Calculated properties

According to DFT-LDA, orthorhombic ordered NaGaSe0.5Te1.5 in Fmm2, no. 42 (remark: doubtful: it includes the strain energy of another functional's geometry) has a ΔHf of -0.64 eV per atom. According to optB88-vdW, orthorhombic Sr3In2SnGe in Imm2, no. 44 (remark: doubtful: it includes the strain energy of another functional's geometry) has a ΔHf of -0.64 eV per atom. According to HSE06 hybrid DFT, Mn2FePb3 in Cmmm (remark: doubtful) has a ΔHf of 0.13 eV per atom. At the LAK level, triclinic ordered AgAlSTe0.5Se0.5 in P1, no. 1 (P1 atomic arrangement with 58% mixed pairs) (remark: doubtful: it includes the strain energy of another functional's geometry) shows a ΔHf of -0.68 eV per atom. According to DFT (PBEsol), orthorhombic Zr3Pd4Si4 in Immm, no. 71 has a ΔHf of -0.99 eV per atom. At the MS0 level, cubic CuIn4 in Im-3m, no. 229 shows a ΔHf of 0.03 eV per atom. According to vdW-DF-cx, tetragonal Sc5HfMn4 in P4/mmm, no. 123 (remark: doubtful: it includes the strain energy of another functional's geometry) has a ΔHf of 0.23 eV per atom. At the HSE06 hybrid DFT level, PbTi2SnO6 in Amm2 shows a ΔHf of -2.41 eV per atom. According to rev-vdW-DF2, rhombohedral VMn3Te8 in R-3m, no. 166 has a ΔHf of -0.20 eV per atom. At the r2SCAN meta-GGA level, triclinic ordered AgIn0.5Ga0.5Se0.5Te1.5 in P1, no. 1 (P1 atomic arrangement with 50% mixed pairs) shows a ΔHf of -0.36 eV per atom. According to SCAN, rhombohedral Hf2ReMn3 in R-3m, no. 166 (remark: doubtful: it includes the strain energy of another functional's geometry) has a ΔHf of -0.27 eV per atom. According to DFT (PBEsol), WNi2 in I4/mmm has a ΔHf of -0.04 eV per atom. At the SCAN level, rhombohedral Mg2Pt3Si in R-3m, no. 166 (remark: doubtful: it includes the strain energy of another functional's geometry) shows a ΔHf of -1.02 eV per atom. According to r2SCAN meta-GGA, orthorhombic YInHf2O7 in Imma, no. 74 has a ΔHf of -3.26 eV per atom. At the rev-vdW-DF2 level, monoclinic ZnWS4 in C2/c, no. 15 shows a ΔHf of -0.49 eV per atom. At the DFT-LDA level, ScPd5As in P4/mmm shows a ΔHf of -0.74 eV per atom. At the MACE-MPA-0 (machine-learned potential) level, orthorhombic MgInBr3 in Pnma, no. 62 shows a ΔHf of -1.31 eV per atom. At the WC level, monoclinic Ba2SnO2Te2 in P2_1/m, no. 11 (remark: doubtful: it includes the strain energy of another functional's geometry) shows a ΔHf of -1.71 eV per atom. According to SevenNet-l3i5 (machine-learned potential), tetragonal ordered CoPdGe0.5Si0.5 in P4mm, no. 99 has a ΔHf of -0.18 eV per atom. According to MACE-MPA-0 (machine-learned potential), rhombohedral LiSc2BiO6 in R3, no. 146 (R3 atomic arrangement with 12% mixed pairs) has a ΔHf of -2.45 eV per atom. According to SCAN+rVV10, trigonal Ni2PdCuSn4 in P-3m1, no. 164 (remark: doubtful: it includes the strain energy of another functional's geometry) has a ΔHf of -0.26 eV per atom. At the WC level, tetragonal MnPt4Co5 in P4/m, no. 83 (remark: doubtful: it includes the strain energy of another functional's geometry) shows a ΔHf of -0.04 eV per atom. According to DFT (PBEsol), monoclinic Ni3Co2 in C2/c, no. 15 has a ΔHf of 0.00 eV per atom. At the SG4 level, rhombohedral Cd6HgTe7 in R3m, no. 160 (remark: doubtful: it includes the strain energy of another functional's geometry) shows a ΔHf of -0.30 eV per atom. According to SevenNet-0 (machine-learned potential), cubic CeAu2In in Fm-3m, no. 225 has a ΔHf of -0.65 eV per atom. According to r2SCAN meta-GGA, rhombohedral MgIn2SiSe6 in R-3, no. 148 has a ΔHf of -0.63 eV per atom. According to PET-OMat-S (machine-learned potential), orthorhombic Ni5Al6 in Immm, no. 71 has a ΔHf of -0.62 eV per atom. At the DFT (PBEsol) level, monoclinic ordered PtRuGe0.5Si1.5 in Pm, no. 6 shows a ΔHf of -0.64 eV per atom. According to DFT-LDA, IrPtNi3Al5 in P4mm (remark: doubtful: it includes the strain energy of another functional's geometry) has a ΔHf of -0.83 eV per atom. According to DFT (PBEsol), CsSnSb in P63mc has a ΔHf of -0.35 eV per atom. At the rev-vdW-DF2 level, monoclinic ZrMo2SnSe8 in P2/m, no. 10 shows a ΔHf of -0.53 eV per atom. According to r2SCAN+D3(BJ), trigonal ordered HfS0.5Se1.25Te0.25 in P3m1, no. 156 has a ΔHf of -1.56 eV per atom.